Calculated properties

| crystal | symmetry | functional | complexity factor of the electrons by G0W0 | electron mass by G0W0, in the lightest direction [mₑ] | electron mass by G0W0, in the heaviest direction [mₑ] | assured complexity factor of the electrons by G0W0 | assured density-of-states mass of the electrons by G0W0 [mₑ] |
|---|---|---|---|---|---|---|---|
| Ag2CdSiS4 | No. 33 | G₀W₀@r²SCAN | 1 | 0.21 | 0.23 | 1 | 0.22 |